Simulation summary

Cr1 Se4 Ta2 in C2/m, no. 12, on the lattice of HfTa2Se4; r2SCAN; DOS within ~0.2 eV of E_F: 0.448 states/eV per atom; electron spin polarization in an energy window around E_F: 45.06 %; max. atomic spin moment m_s: 3.675 μ_B
Ga1 Ir1 Rh1 Zn1 in F-43m, no. 216; HSE06; volume per atom: 13.5 Å^3/atom
Zr2IrCo in R-3m, on the lattice of Ti2IrCo; PBEsol; elastic modulus C33: 489.3 GPa; elastic modulus C44: 35.51 GPa; max. atomic spin moment m_s: 0.637 μ_B; ν (Hill average): 0.450; v_L (polycrystal): 5.628 km s⁻¹; S-wave velocity of the polycrystalline material: 1.704 km s⁻¹
VIr3 in Pm-3m; HSE06; calculated E_g: 0.00 eV